[DFT-HSE06] MgAgCu2(100) slab in I4/mmm, #139, slab thickness = 5.8 Å: theoretical band gap = 0.00 eV
[DFT-HSE06] SrIr2CuGa4(11-20) slab in R-3m, #166, slab thickness = 8.5 Å: work function = 4.04 eV
[DFT-r2SCAN] Ag4Cu3Al(11-20) slab in R3m, #160, slab thickness = 4.2 Å: work function = 4.40 eV
[DFT-HSE06] ScSbSe2Te, S-on-Te substitution (next to 3 Sb) in a sheet, substituted fraction x = 1/6 (remark: doubtful: it includes the strain energy of another functional's geometry): substitution energy = -0.14 eV
[DFT (LDA)] Ti3Si in Cmcm, #63, Bi-on-Si substitution, substituted fraction x = 1/8 (remark: doubtful: the cells may differ in a second way, such as a distortion that only some of them made, so their differences needn't come from the stated change): density of states within about 0.4 eV of the Fermi level = 1.122 states/eV per atom
[DFT-r2SCAN] Rh3Ru5 in P2/m, #10: density of states within about 0.4 eV of the Fermi level = 1.023 states/eV per atom
[HSE03] Hf3Zr3FeBi2 in P-62m, #189: bulk modulus = 118 GPa
[AM05] InGaAs2(100) slab in P-4m2, #115, slab thickness = 6.2 Å: ionization potential = 4.78 eV
[rVV10] Sn2SSe in R3m, #160, In-on-Sn substitution (next to 3 S), substituted fraction x = 1/14: substitution energy = 0.11 eV
[PBEsol+D3] SnO2 (tin dioxide) in P-3m1, #164, free-standing 2D crystal, 3 monolayers: cleavage energy = 0.33 J/m²
[DFT-r2SCAN] KNaLi4Ag2I8 in Cm, #8: formation energy = -1.25 eV per atom
[DFT-r2SCAN] Li2AgInCl6 in R3, #146, Sn-on-In substitution, substituted fraction x = 1/4: lattice constant a = 6.517 Å, lattice constant c = 17.92 Å, mean distance from the doped site to its 6 nearest neighbours = 2.631 Å, change in volume per atom = 0.895 %